Computed values

1. tetragonal Ta$_2$Si (I4/mcm, tetragonal): OFR2 electronic density of states near the Fermi level (within about 0.2 eV) 0.545 states/eV per atom
2. BaPdAs2 (Cmcm): DFT (r2SCAN) mean atomic volume 23.6 Å³ per atom
3. hexagonal Mg$_3$AlB$_8$ (P6/mmm, hexagonal): OFR2 formation energy from the elements -0.17 eV atom⁻¹
4. VMoSiGe (Pmm2): DFT-PBEsol wavenumber of the lowest-lying optical phonon at the Brillouin zone centre (negative if imaginary) 76.13 cm⁻¹, e-ph coupling constant 0.352, 300 K electron mean free path 5.101 nm